Computed values

We ran HSE06 (relaxed in HSE06) on an O vacancy holding two H in amorphous Ga-Zn oxide (Ga:Zn = 1:1) (remark: a learned potential made the glass; not checked against measurements) and found that its site-to-site variation (standard deviation) of the reaction energy per H, vacancy (q = 0) filled from H$_{2}$ gas to give the filled vacancy (q = 0), Fermi level at CBM is 0.27 eV and its site-to-site variation (standard deviation) of the reaction energy per H, vacancy (q = +2) filled from H$_{2}$ gas to give the filled vacancy (q = 0), Fermi level at CBM is 0.31 eV.

When F_i in a-In-Ga-Zn-O (In:Ga:Zn = 1:1:2) (fluoride site at q = -1, F–In bond lengths 2.14 and 2.17 Å, Fermi level at the CBM, referenced to ½F$_{2}$) is calculated with HSE06 (relaxed in HSE06) (remark: a learned potential made the glass; not checked against measurements; one site in one model), the E^f (q = -1) is -3.46 eV.

We ran ωB97M-V//ωB97X-D3(BJ) on the gas-phase dissociative ionization e⁻ + Si(iBu)Cl2 → SiCl2 + iBu⁺ (rearranged) + 2 e⁻ (remark: not checked against measurements; unsure, as CCSD(T) disagrees) and found that its thermodynamic threshold (T = 0 K) is 8.17 eV.

We ran r²SCAN+rVV10 on the β-Si$_{3}$N$_{4}$(0001) surface with NH$_{2}$ and NH densities of 6.0 and 6.0 per nm², after 1.3 HF per nm² were adsorbed (1.50 nm² surface cell) (remark: from a provisional projection) and found that its mean ICOHP per H-N bond, added H with 1 N neighbors is -8.80 eV and its mean ICOBI per H–N bond, added H with 1 N neighbours is 0.89.

We ran rev-vdW-DF2//r²SCAN+rVV10 on the reaction H2O(g) → OH* + H* (dissociative adsorption) at two neighbouring rebonded atoms at a step's foot (bare Si and bare Si) on clean 2×1-reconstructed Si(001) surface containing rebonded SB steps (4.73 nm² surface cell) (remark: not checked against measurements; the steps were kept buckled, though a level form with spins is lower in some methods) and found that its pre-reaction adsorption energy, negative when bound is -0.80 eV.

We ran DD-PBE0 on r²SCAN geometries on an additional Li atom in phosphosilicate glass (PSG) containing one P atom for every eight Si atoms (in charge state +1, mean value across supercells) (remark: not checked against measurements; the glass is a bond-switching model) and found that its barrier to diffuse 10 Å from its lowest-energy site is 0.92 eV.

We ran PBEsol on rutile-structured TiO$_{2}$ with 1 erbium substituted for titanium and 1 interstitially incorporated hydrogen per 8 formula units (lowest in energy of the arrangements tried, relaxed to σ$_{ij}$ = 0, P1 space group, indexed on the ideal rutile cell with a ≤ b) (remark: the same calculation in PBEsol on the r2SCAN+rVV10 structure missed its lab check) and found that its optical dielectric constant ε$_{opt}$ (E ∥ a) is 6.19, its ε$_{∞}$ (E ∥ b) is 6.25 and its cc component of the high-frequency dielectric tensor ε$_{∞}$ is 7.06.

We ran RPBE on MgAl$_{2}$ (space group I4$_{1}$/amd) (remark: not checked against measurements) and found that its Fermi surface area (both spin channels included) is 40.1 Å⁻², its mean Fermi velocity v$_{F}$ is 11.8 ×10⁵ m/s and its N(E$_{F}$) is 0.423 states/(eV atom).

When the formation of SiN(C(CH$_{3}$)(NCH(CH$_{3}$)$_{2}$))(CH(CH$_{3}$)$_{2}$) and atomic chlorine from SiClN(C(CH$_{3}$)(NCH(CH$_{3}$)$_{2}$))(CH(CH$_{3}$)$_{2}$) on Ni-terminated δ-Ni$_{2}$Si(100) (all species adsorbed, axes b < a < c) is calculated with harmonic transition-state theory on rev-vdW-DF2 (remark: this method missed its lab check on barriers), the log10 of the forward rate constant in s⁻¹ at 200 °C is 9.6, the log10 of the forward rate constant in s⁻¹ at 300 °C is 10.1 and the log10 of the forward rate constant in s⁻¹ at 400 °C is 10.5.

We ran rev-vdW-DF2 on TaI* + H* → Ta* + HI* on Al$_{3}$Ta (110), Al-terminated surface and found that its Ta-I bond length in the transition state (breaking bond) is 5.64 Å, its r(I···H) of the newly forming bond in the transition structure is 1.68 Å, its imaginary frequency of the transition state (magnitude, rigid slab) is 118 1/cm, its net atomic Bader charges summed over the adsorbate in the transition state is -0.56 e and its zero-point energy contribution to the forward activation barrier is -0.04 eV.

When the gas-phase dissociative ionization e⁻ + Hhfac → CF3CCHC(O)CF3 + OH⁺ + 2 e⁻ (parent molecule: hexafluoroacetylacetone (enol)) is calculated with ωB97M-V//ωB97X-D3(BJ), the thermodynamic threshold (T = 0 K) is 18.21 eV.

When an additional zinc atom in the amorphous AlN matrix (q = +1, E$_{F}$ = E$_{g}$/2 above the VBM, average of the lowest-energy sites of all cells) is calculated with PBEsol on r²SCAN geometries (remark: not checked against measurements; a learned potential made the glass), the incorporation energy with respect to bulk Zn is 1.46 eV and the dissolution energy with respect to a free Zn atom is -0.12 eV.

When a silicon interstitial in alpha-aluminum(III) oxide is calculated with r²SCAN with HSE06 band edges (remark: a lower state may be missing; an unsure finite-size correction), the zero-phonon line for electron capture in charge state +4 is 4.11 eV and the relaxation energy E$_{rel}$ (electron capture, initial charge +4) is 3.61 eV.

When the reaction SnCl2(g) + H* → SnHCl2* (insertion in a surface bond) at a surface Ge atom on H-terminated Ge(110) (1.36 nm² surface cell) is calculated with HSE06-D3(BJ)//r²SCAN+rVV10 (remark: not checked against measurements), the activation energy from the adsorbed state is 1.49 eV, the ΔE$_{TS}$ with reactants at infinite separation as reference is 0.70 eV and the backward reaction barrier is 1.56 eV.

We ran HSE06 on r²SCAN geometries on an In atom (neighbours O at 2.08, 2.17, 2.35 and 2.48 Å; nearest metal Ga at 2.97 Å; 1.99 Å from the defect) with the most spin in its sphere at an O vacancy holding one H (charge 0; as H on metal; the missing O was bonded to 1 In, 1 Ga and 1 Zn; nearest metals Ga at 1.8 Å, In at 2.0 Å, Zn at 2.5 Å, Zn at 2.8 Å and Ga at 3.6 Å) in amorphous InGaZnO4 (remark: not checked against measurements; a learned potential made the glass; it may ionize in a larger cell; this method's Ga and In couplings were 30 to 70% too small in two measured radicals; the isotropic part lacks core polarization; this form is never the stable one in HSE06) and found that its isotropic hyperfine constant A$_{iso}$ of ¹¹⁵In is 6105 MHz, its principal value of A(¹¹⁵In) with the smallest magnitude is 6021 MHz, its principal ¹¹⁵In hyperfine coupling constant of intermediate magnitude is 6027 MHz and its A$_{max}$(¹¹⁵In) (hyperfine principal value of largest magnitude) is 6267 MHz.

We ran RPBE on interstitial C at the metastable form of the coincidence interface of Si-terminated NiSi2(111) with O-terminated α-quartz SiO2(0001) (1 solute per 0.88 nm², 7:4 surface unit cell match, twist angle 19.1°, SiO$_{2}$ strain 2.4% and 2.4%) (remark: not checked against measurements; an idealized interface, with no sites tried inside the SiO2; the partner has distorted; the clean interface may be only metastable) and found that its lowest segregation energy relative to an interstitial site in bulk NiSi$_{2}$ (negative = favored) is -2.27 eV.

When the (110) 180° DW in polar Pca21-phase Hf$_{0.5}$Zr$_{0.5}$O$_{2}$ (a twin that exchanges a and b, by the operation (b,-a,-c), cations ordered in planes that alternate along c) is calculated with r²SCAN+rVV10 (remark: not checked against measurements), the polarization change across the domain wall, O staying in its cation tetrahedron is 107.8 μC/cm2 and the expansion normal to the domain wall is 8 pm.

When the formation of SiF$_{2}$(SiH$_{3}$)(OSiH$_{3}$) and H$_{2}$O from SiF$_{2}$(SiH$_{3}$)$_{2}$ and H$_{2}$O$_{2}$ in aqueous solution (in pure water, 1 M undissociated molecules, continuum solvation only) is calculated with r²SCAN-D4/SMD//B3LYP-D4 (remark: checked against only a few measurements), the change in Gibbs energy on reaction at 25 °C is -539.0 kJ mol⁻¹.

When cluster of 4 Ta atoms on Cu(111) (best structure from the search, no reaction with the substrate) is calculated with r²SCAN+rVV10 (remark: this method missed its lab check; rests on an intact structure that is metastable against reacting with the surface), the energy required to detach a single atom from the cluster onto the bare surface as an isolated adatom is 2.88 eV.

When Al on Zr's site next to a vacancy of O in HfZrO4 (space group Pc) (an ordered alloy, in its lowest form at each charge) is calculated with HSE06 (remark: not checked against measurements), the lowest principal elastic dipole moment at charge -1 and E$_{F}$ = E$_{v}$ (positive sign: defect expands the lattice) is -14.8 eV, the middle of the three eigenvalues of the elastic dipole P, charge state q = -1, Fermi level pinned at the VBM, P > 0 for expansion is -10.7 eV and the maximum principal elastic dipole, charge -1, E$_{F}$ − E$_{VBM}$ = 0 (positive for expansion) is 0.3 eV.

We ran G0W0@r²SCAN + r²SCAN relaxation energies on interstitial C in alpha-AlF3 (space group R-3c) (remark: a lower state may be missing; the guest may have taken a host atom's site; an unsure finite-size correction; the host's gap may be too narrow; not converged with the cell's size; not checked against measurements) and found that its E(4+/2+) - E$_{VBM}$ is 3.98 eV.

We ran LDA on r²SCAN+rVV10 geometries on a free-standing (101) slab of tetragonal (P42/nmc) HfO$_{2}$ with 6 cation layers (bare slab, Lu-doped in the central layers, 2 Hf replaced and 1 O removed per 45 Å² cell, indexed to a 3.6 × 3.6 × 5.2 Å cell) (remark: not checked against measurements; includes the doped film's leaving its phase) and found that its solution energy (taking up bixbyite Lu2O3 and giving off monoclinic HfO2) is -0.344 eV per Lu and its absolute change in vacuum-level offset upon doping is 0.21 eV.

When the aqueous equilibrium [ZrCl(OH)(H2O)6]²⁺ + Cl⁻ + H⁺ ⇌ [ZrCl2(H2O)6]²⁺ + H2O is calculated with r²SCAN-D4/SMD//B3LYP-D4 with 12 explicit outer waters (remark: not checked against measurements, and ωB97M-V/SMD's mean absolute error on binding constants is 1.8 log units), the log_10 K (25 °C) is -5.1.

When a Zn atom (bonded to 4 O at 1.89 to 2.45 Å) in amorphous Ga-Zn oxide (Ga:Zn = 1:2) (defect-free, quenched sample 1) is calculated with LAK on r²SCAN geometries (remark: such values missed their lab check; a learned potential made the glass), the ⁶⁷Zn quadrupolar coupling constant C_Q is 37.5 MHz.